Simulation summary

[HISS] wurtzite AlN (P6_3mc), Al-site Li (LiAl), M_tot = 2 μ_B at q = 0, M_tot = 1 μ_B at q = -1 (remark: such values missed their lab check): vertical emission energy for radiative capture of an electron by the defect in charge state 0 = 4.07 eV, Franck-Condon photoionization energy for electron release from charge -1 = 5.99 eV, Eem^vert (h⁺ capture, initial q = -1) = 0.63 eV, vertical photoionization energy for hole emission from charge state 0 = 2.55 eV
[r2SCAN] β-Ga2O3 (C2/m), C on O's site next to a vacancy of O, on the O site with 3 Ga neighbours at a mean 1.91 Å and the O site with 4 Ga neighbours at a mean 2.01 Å, net spin 0 μB at charge +2 and 1 μB at charge +1, in a metastable form at charge +2 (remark: one charge is never the lowest (negative U); the host also self-traps holes; such energies were too low in their lab check): Eem^vert (h⁺ capture, initial q = +1) = 0.08 eV, vertical photoionization energy for hole emission from charge state +2 = 1.76 eV
[HSE06] alpha-Al2O3 (R-3c), Nb on Al's site, net spin 1 μB at charge +1 and 2 μB at charge 0 (remark: such energies were too low in their lab check): vertical emission energy for radiative capture of an electron by the defect in charge state +1 = 2.19 eV, Franck-Condon photoionization energy for electron release from charge 0 = 4.54 eV, Eem^vert (h⁺ capture, initial q = 0) = 3.57 eV, vertical photoionization energy for hole emission from charge state +1 = 5.93 eV
[HSE06] zincblende ZnSe (F-43m), Zn-site Sn (SnZn), M_tot = 1 μ_B at q = +1, M_tot = 0 μ_B at q = 0 (remark: such energies were too low in their lab check): vertical emission energy for radiative capture of an electron by the defect in charge state +1 = 0.50 eV, Franck-Condon photoionization energy for electron release from charge 0 = 1.33 eV, Eem^vert (h⁺ capture, initial q = 0) = 1.09 eV, vertical photoionization energy for hole emission from charge state +1 = 1.92 eV
[r2SCAN] diamond cubic Si (Fd-3m), Ge–N complex (Ge_{Si}–N_{i}), total magnetic moment 1 μB for q = 0 and 0 μB for q = -1, metastable configuration at q = 0 (remark: such energies were too low in their lab check): vertical emission energy for radiative capture of an electron by the defect in charge state 0 = 0.52 eV, Franck-Condon photoionization energy for electron release from charge -1 = 0.72 eV, Eem^vert (h⁺ capture, initial q = -1) = 0.05 eV, vertical photoionization energy for hole emission from charge state 0 = 0.26 eV
[HISS] HfZrO4 (Pc), Sc–vacancy complex (ScHf–VO), O site, 2 Hf + 2 Zr neighbours at a mean 2.19 Å, net moment 1 μB at charge 0 and 0 μB at charge -1, metastable form at charge 0 (remark: such values missed their lab check): vertical emission energy for radiative capture of an electron by the defect in charge state 0 = 0.76 eV, Franck-Condon photoionization energy for electron release from charge -1 = 2.75 eV
[r2SCAN] 4H-SiC (P63mc), Si on C's site next to interstitial H, on the quasi-cubic site of C, net spin 0 μB at charge +1 and 1 μB at charge 0, in a metastable form at charge 0 (remark: one charge is never the lowest (negative U); such energies were too low in their lab check): vertical emission energy for radiative capture of an electron by the defect in charge state +1 = 0.28 eV, Franck-Condon photoionization energy for electron release from charge 0 = 1.47 eV, Eem^vert (h⁺ capture, initial q = 0) = 1.13 eV, vertical photoionization energy for hole emission from charge state +1 = 2.32 eV
[DD-r²SCAN] zincblende BN, B-site Cr (CrB), M_tot = 4 μ_B at q = -1, M_tot = 5 μ_B at q = -2 (remark: such values missed their lab check): vertical emission energy for radiative capture of an electron by the defect in charge state -1 = 0.06 eV, Franck-Condon photoionization energy for electron release from charge -2 = 0.95 eV, Eem^vert (h⁺ capture, initial q = -2) = 5.73 eV, vertical photoionization energy for hole emission from charge state -1 = 6.62 eV
[HISS] zircon-type HfSiO4, Hf-site Sn (SnHf), M_tot = 1 μ_B at q = +1, M_tot = 0 μ_B at q = 0 (remark: such values missed their lab check): vertical emission energy for radiative capture of an electron by the defect in charge state +1 = 5.94 eV, vertical photoionization energy for hole emission from charge state +1 = 2.26 eV
[HSE06] rutile TiO2, Ti-site Ni (NiTi), M_tot = 1 μ_B at q = +1, M_tot = 0 μ_B at q = 0 (remark: one charge is never the lowest (negative U); the spin is unsure; the same atoms are lower as another defect; depends on the cell's size; such energies were too low in their lab check): vertical emission energy for radiative capture of an electron by the defect in charge state +1 = 1.96 eV
[r2SCAN] zincblende SiGe, Ga–vacancy complex (GaSi–VGe), alloy with ordered site occupancy, spin-only moment 1 μ_B at charge state 0, 2 μ_B at charge state -1 (remark: the same atoms are lower as another defect; the spin is unsure; such energies were too low in their lab check): vertical emission energy for radiative capture of an electron by the defect in charge state 0 = 0.39 eV, Franck-Condon photoionization energy for electron release from charge -1 = 0.55 eV, Eem^vert (h⁺ capture, initial q = -1) = 0.22 eV, vertical photoionization energy for hole emission from charge state 0 = 0.38 eV
[HISS] alpha-quartz SiO2 (P3221), interstitial B, net spin 1 μB at charge +2 and 0 μB at charge +1, in a metastable form at charge +1 (remark: one charge is never the lowest (negative U); such values missed their lab check): vertical emission energy for radiative capture of an electron by the defect in charge state +2 = 1.92 eV, Franck-Condon photoionization energy for electron release from charge +1 = 7.95 eV, Eem^vert (h⁺ capture, initial q = +1) = 1.02 eV, vertical photoionization energy for hole emission from charge state +2 = 7.06 eV
[DD-r²SCAN] alpha-GaN, Ge–vacancy complex (GeGa–VN), M_tot = 1 μ_B at q = +1, M_tot = 0 μ_B at q = 0 (remark: such values missed their lab check): vertical emission energy for radiative capture of an electron by the defect in charge state +1 = 0.31 eV, Franck-Condon photoionization energy for electron release from charge 0 = 1.53 eV, Eem^vert (h⁺ capture, initial q = 0) = 2.16 eV, vertical photoionization energy for hole emission from charge state +1 = 3.38 eV
[DD-r²SCAN] monoclinic HfO2 (P2_1/c), interstitial W (W_{i}), M_tot = 0 μ_B at q = +4, M_tot = 1 μ_B at q = +3 (remark: the spin is unsure; a lower electronic state was found; an unsure charge correction; such values missed their lab check): vertical emission energy for radiative capture of an electron by the defect in charge state +4 = 2.82 eV, Franck-Condon photoionization energy for electron release from charge +3 = 4.86 eV
[r2SCAN] β-Si3N4 (P6_3/m), B–C complex (BSi–CN), N sublattice position coordinated by 3 Si atoms, mean separation 1.73 Å, total spin magnetization 0 μB (charge state 0), 1 μB (charge state -1) (remark: such energies were too low in their lab check): vertical emission energy for radiative capture of an electron by the defect in charge state 0 = 1.13 eV, Franck-Condon photoionization energy for electron release from charge -1 = 4.67 eV, Eem^vert (h⁺ capture, initial q = -1) = 0.32 eV, vertical photoionization energy for hole emission from charge state 0 = 3.86 eV
[r2SCAN] zincblende InP (F-43m), native In interstitial (In_{i}), M_tot = 1 μ_B at q = +2, M_tot = 0 μ_B at q = +1 (remark: such energies were too low in their lab check): vertical emission energy for radiative capture of an electron by the defect in charge state +2 = 0.27 eV, Franck-Condon photoionization energy for electron release from charge +1 = 0.60 eV, Eem^vert (h⁺ capture, initial q = +1) = 0.43 eV, vertical photoionization energy for hole emission from charge state +2 = 0.76 eV